delafossite AgLuO₂, temperature: 295 by r2SCAN meta-GGA -> lattice thermal conductivity in its best direction at 295 K by the Boltzmann equation in r2SCAN 13.54 W/(m K), mean lattice thermal conductivity with one isotope of each element at 295 K by the Boltzmann equation in r2SCAN 12.61 W/(m K), share of the heat-carrying phonons' scattering that is by four-phonon collisions at 295 K by the Boltzmann equation in r2SCAN 25.4 %, free path beyond which half of the heat is carried at 295 K by the Boltzmann equation in r2SCAN 53.0 nm, lattice thermal conductivity along a at 295 K by the Boltzmann equation in r2SCAN 12.08 W/(m K), lattice thermal conductivity along b at 295 K by the Boltzmann equation in r2SCAN 12.08 W/(m K)